DFT results

gas-phase dissociative ionization e⁻ + Mg(allyl)2 → Mg(allyl)⁺ + allyl + 2 e⁻ by ωB97M-V//ωB97X-D3(BJ) (remark: not checked against measurements) -> 0 K thermochemical threshold energy 8.82 eV
titanium disilicide (TiSi2) (Fddd, no. 70), a < b < c by RPBE + defect scattering theory (remark: not checked against measurements) -> Δρ0 per at.% excess Ti, Ti_Si antisite-compensated, dilute limit 27.2 micro-ohm cm
Zn2AuAg (Fm-3m, no. 225) by r2SCAN + SOC (remark: not checked against measurements) -> total Fermi surface area, summed over both spins 35.2 Å⁻², average Fermi velocity 14.6 ×10⁵ m/s, g(EF), electronic density of states per atom at the Fermi level 0.233 states/(eV atom)
monoclinic (P21/c) ZrO2, clamped to the polar phase's (101) plane at +3% biaxial strain, in its own lowest orientation by DFT-LDA (remark: not checked against measurements) -> mean static k value at fixed strain 19.8, static permittivity normal to the film (at fixed strain, with its long axis at about 45° to the film's normal, its twofold axis in the film's plane and the normal within its obtuse angle) 20.9, average high-frequency dielectric constant ε∞ 5.43, smallest principal component of the clamped static dielectric tensor 17.0, middle principal static relative permittivity at fixed strain 20.1, largest principal static dielectric constant at fixed strain 22.4